First-principles data

In5As3S3 (Pm), neutral S vacancy (2-fold site), 33-atom cell / PBEsol / calculated E_LUMO − E_HOMO 0.147 eV
NaLiTe (Pnma, orthorhombic), (100) facet, 11.4 Å film / HSE06 / conduction band minimum below the vacuum level 3.50 eV